First-principles data

Ge diffusion via vacancies in TiSi (titanium silicide) [Pnma] (on the Si site, paired with a V_Si, axes b < c < a) was studied in PBEsol on r2SCAN geometries (remark: not checked against measurements; activation energies built on it missed their lab check), where its energy barrier for migration parallel to [100] equals 3.08 eV, its upper limit on the migration energy for diffusion in all three dimensions equals 3.11 eV and its highest saddle-point energy for solute jumps, relative to the most stable solute–vacancy pair equals 2.69 eV. Within HSE06 on r2SCAN geometries, interstitial Si diffusion in NbC (niobium carbide) [Fm-3m] (remark: not checked against measurements; a hybrid on so coarse a k-mesh is unreliable in a metal) is found to have a migration barrier in all three dimensions of 3.04 eV. Within RPBE on r2SCAN geometries, Ni diffusion via vacancies in Mo-Al compound Mo3Al [Pm-3n] (occupying the Mo lattice site, associated with a missing Mo atom) (remark: not checked against measurements; an upper bound; activation energies built on it missed their lab check) is found to have an energy barrier for migration parallel to [010] of 2.75 eV, an upper limit on the migration energy for diffusion in all three dimensions of 2.93 eV and a highest saddle-point energy for solute jumps, relative to the most stable solute–vacancy pair of 1.77 eV. Within RPBE on r2SCAN geometries, interstitial Cr diffusion in ZrN (zirconium nitride) [Fm-3m] (remark: not checked against measurements) is found to have a migration barrier in all three dimensions of 0.58 eV and a solution energy at the highest saddle point, relative to bulk Cr of 7.82 eV. Within RPBE on r2SCAN geometries, Ca diffusion via vacancies in Ti5Si3 (titanium silicide) [P6_3/mcm] (occupying the Ti lattice site, associated with a missing Ti atom) (remark: not checked against measurements; an upper bound; activation energies built on it missed their lab check) is found to have an energy barrier for migration parallel to [001] of 2.63 eV, an upper limit on the migration energy for diffusion in all three dimensions of 3.74 eV and a highest saddle-point energy for solute jumps, relative to the most stable solute–vacancy pair of 1.15 eV. Within RPBE, diffusion of the interstitial H along the (101)[010] symmetric tilt grain boundary in θ-CuAl2 (remark: not checked against measurements; a lower structure of the clean boundary exists) is found to have a barrier height for diffusive migration along [010] of 0.60 eV, a barrier height for diffusive migration along [-101] of 0.60 eV, a lowest-direction migration energy relative to bulk of 0.48 eV and a migration barrier in the easiest direction minus the bulk's, plus the segregation energy of 0.42 eV. Within r2SCAN, interstitial Ga diffusion in IrO2 (iridium oxide) [P4_2/mnm] (remark: not checked against measurements) is found to have an energy barrier for migration parallel to [001] of 0.30 eV, a migration barrier in all three dimensions of 1.88 eV and a solution energy at the highest saddle point, relative to bulk Ga of 2.14 eV. Within optB86b-vdW on r2SCAN geometries, Mn migration by the vacancy mechanism in TiAl3 [I4/mmm] (starting from Mn on Al's site and a vacancy of Al, whose lowest pair has Mn moved to Ti's site) (remark: not checked against measurements; a lower, disordered structure isn't counted; an upper bound; activation energies built on it missed their lab check) is found to have a migration barrier within the (001) plane of 0.93 eV, an upper limit on the migration energy for diffusion in all three dimensions of 1.38 eV and a highest saddle-point energy for solute jumps, relative to the most stable solute–vacancy pair of 0.85 eV. Within RPBE on r2SCAN geometries, interstitial Cd diffusion in RhSi (rhodium silicide) [Pnma] (c > a > b) (remark: not checked against measurements) is found to have an energy barrier for migration parallel to [010] of 1.63 eV, a migration barrier within the (100) plane of 1.78 eV, a migration barrier in all three dimensions of 1.78 eV and a solution energy at the highest saddle point, relative to bulk Cd of 5.58 eV. Zn migration by the vacancy mechanism in NbN [P-6m2] (on Nb's site, paired with a vacancy of Nb) was studied in PBEsol on r2SCAN geometries (remark: not checked against measurements; activation energies built on it missed their lab check), where its migration barrier within the (001) plane equals 2.52 eV, its upper limit on the migration energy for diffusion in all three dimensions equals 3.65 eV and its highest saddle-point energy for solute jumps, relative to the most stable solute–vacancy pair equals 0.85 eV. Within RPBE, diffusion of the interstitial Al along the Σ3 (111)[1-10] symmetric tilt grain boundary in rock-salt TiN (remark: not checked against measurements) is found to have a barrier height for diffusive migration along [1-10] of 1.55 eV, a barrier height for diffusive migration along [11-2] of 1.55 eV, a lowest-direction migration energy relative to bulk of -0.20 eV and a migration barrier in the easiest direction minus the bulk's, plus the segregation energy of -0.36 eV. La diffusion via vacancies in Nb-Al compound NbAl3 [I4/mmm] (occupying the Al lattice site, associated with a missing Al atom) was studied in PBEsol on r2SCAN geometries (remark: not checked against measurements; activation energies built on it missed their lab check), where its migration barrier within the (001) plane equals 2.59 eV, its upper limit on the migration energy for diffusion in all three dimensions equals 3.09 eV and its highest saddle-point energy for solute jumps, relative to the most stable solute–vacancy pair equals 2.59 eV.